{"compound": "Fe₂Co₂Pt₅Au₃", "space_group": "Cm, monoclinic", "method": "DFT-PBEsol", "average nearest-neighbor distance at the 12-coordinate Pt site [Å]": 2.732}